First-principles data

crystal, case, functional, "r_min(Bi–S), charge state q = +2 [Å]", "Bi displacement from the ideal lattice site, charge state +2 [Å]", "r_min(Bi–S), charge state q = -2 [Å]", "Bi displacement from the ideal lattice site, charge state -2 [Å]"
stibnite Sb2S3, "point defect Bi_{Sb}, 4c Wyckoff site, 6 S neighbors, mean distance 2.84 Å", r²SCAN+rVV10, 2.66, 0.51, 2.66, 0.24